First-principles data

According to VASP (PBE+U), GaN containing antimony as an impurity has a defect level above the VBM of 0.8243 eV, a capture barrier for holes of 0.306 eV, a DLTS signal peak temperature T_p of 472 K and a radiative electron capture rate constant of 2.43 10⁻¹³ cm³/s.